Simulation summary

| Crystal | Case | Method | Remark | Isotropic ¹¹⁵In hyperfine coupling [MHz] | Principal ¹¹⁵In hyperfine value (smallest in size) [MHz] | Principal ¹¹⁵In hyperfine value (middle in size) [MHz] | Principal ¹¹⁵In hyperfine value (largest in size) [MHz] |
|---|---|---|---|---|---|---|---|
| am-InGaZnO4 | In atom (neighbours O at 2.06, 2.22, 2.31 and 2.41 Å; H at 1.88 Å; nearest metal Ga at 3.28 Å; 1.77 Å from the defect) at an O vacancy with one H 2.9 Å away (charge 0; as H on metal; the missing O was bonded to 3 In and 1 Ga; the metals nearest to the vacant site are In at 1.8 Å, In at 2.2 Å, Ga at 2.2 Å, In at 3.4 Å and In at 3.6 Å) | LAK on r2SCAN geometries | not checked against measurements; a learned potential made the glass; it may ionize in a larger cell; the isotropic part lacks core polarization; this form is never the stable one in HSE06 | 1391 | 1333 | 1335 | 1505 |